DFT results

Compound & Symmetry & Case & observed & Functional & Remark & Formation energy per atom [eV atom⁻¹] \\
\hline
L12 TiIr3 & - & - & - & RPA@r²SCAN & - & -0.74 \\
Au2NiRhO4 & R-3m & 1 + 1 superlattice & - & optB88-vdW & doubtful: it includes the strain energy of another functional's geometry & -0.72 \\
CoB & Pnma & - & - & PBEsol & - & -0.48 \\
SrNiRuGe2 & I-4m2 & - & - & SevenNet-0 (machine-learned potential) & - & -0.56 \\
VPdPt4 & C2/m & - & - & OFR2 & doubtful: it includes the strain energy of another functional's geometry & -0.31 \\
chalcopyrite CdSiAs2 & I-42d & - & formation enthalpy = -74.5 kJ/mol & PBEsol & - & -0.09 \\
Fe2CoNi4W & P4/mmm & 1 + 1 superlattice & - & TPSS & doubtful: it includes the strain energy of another functional's geometry & -0.03 \\
Zr8Rh2CuAg & Pmmm & 1 + 1 superlattice & - & r2SCAN & - & -0.35 \\